r2SCAN+rVV10 gives the reaction O-Sn(OMe)3* + H2O → O-Sn(OH)(OMe)2* + MeOH (co-reactant's ligand exchange; following O-H* + Sn(OMe)4 → O-Sn(OMe)3* + MeOH; the grafted Sn is bonded to one O and one OH of the surface) on α-cristobalite SiO2(101) with 4.9 single silanols per nm² (1.63 nm² cell) (remark: charges from the smooth valence density) a transition-state Bader charge of the reacting tin atom of 2.55 e and a transition-state Bader charge of the reacting hydrogen atom of 0.63 e.